First-principles data

With DFT-PBEsol, we obtain for BF5Na2 (I4_1/amd) an average electron effective mass of 0.65 m₀.
With DFT (LDA), we obtain for N2SiZn (I-42d) an average electron effective mass of 0.37 m₀.
With r2SCAN+rVV10, we obtain for Al4As4InN (Imm2) an average electron effective mass of 0.13 m₀.
Calculations on ordered NaLiZnSe1.5S0.5 (Cm) with DFT-PBEsol yield an average electron effective mass of 0.15 m₀.
With r2SCAN+D4, we obtain for ordered BiSBr0.5I0.5 (Pmm2) an average electron effective mass of 0.20 m₀.
With r2SCAN+D3(BJ), we obtain for AsGa2In4P3Sb2 (P1) an average electron effective mass of 0.04 m₀.
Calculations on ordered Mg0.5Cd0.25Zn0.25S (R3m) with DFT (r2SCAN) yield an average electron effective mass of 0.30 m₀.
With r2SCAN+D3(BJ), we obtain for BiIn2LaTe6 (Cm) an average electron effective mass of 0.31 m₀.
With DFT (r2SCAN), we obtain for IrPSe (Pmn2_1) an average electron effective mass of 0.54 m₀.
Calculations on C2N2Na2OS (Pm) with r2SCAN+D3(BJ) (remark: doubtful) yield an average electron effective mass of 0.91 m₀.
Calculations on ordered Zn1.5Cd0.5OSe (C2) with DFT (r2SCAN) yield an average electron effective mass of 0.11 m₀.
Calculations on AgGa3P2Se2 (P-4m2) with r2SCAN+D3(BJ) yield an average electron effective mass of 0.11 m₀.
With DFT-PBEsol, we obtain for Rb2Li2PbO4 (C2/m) an average electron effective mass of 0.41 m₀.
Calculations on AlH6NaSr (F-43m) with OFR2 yield an average electron effective mass of 0.54 m₀.
Calculations on K2SeI4 (I4/mmm) with DFT (r2SCAN) yield an average electron effective mass of 0.49 m₀.
Calculations on CaP4 (P2_1/c) with DFT (r2SCAN) yield an average electron effective mass of 0.82 m₀.